aluminium nitride, magnesium-on-aluminum substitution neighboring a carbon-on-nitrogen substitution, charge +1, spin 1/2, about C1 symmetry, nucleus: Al with 3 N at 1.85 to 1.90 Å and 1 C at 2.25 Å, 2.25 Å from the atom with the most spin by r2SCAN on HSE06 geometries (remark: this charge is never the stable one) -> quadrupole coupling eQVzz/h of ²⁷Al 13.8 MHz, net spin on the atom (in its Voronoi cell) 0.036 electrons
alpha-Al2O3 (space group R-3c), interstitial Ru, charge -1, spin 1/2, about C1 symmetry, nucleus: Al with 6 O at 1.80 to 1.99 Å, 4.55 Å from the atom with the most spin by DD-PBE0 on HSE06 geometries (remark: this charge is never the stable one) -> quadrupole coupling eQVzz/h of ²⁷Al -5.02 MHz, net spin on the atom (in its Voronoi cell) 0.007 electrons